Computed values

Ta2ON2 [#44] | r2SCAN meta-GGA | density: 11.83 g/cm³ | energy above competing phases: 65 meV/atom | cohesive energy: 7.45 eV/atom | states at Fermi level: 0.06 per eV per atom
Ti3B [#31] | r2SCAN meta-GGA | formation energy: -0.43 eV per atom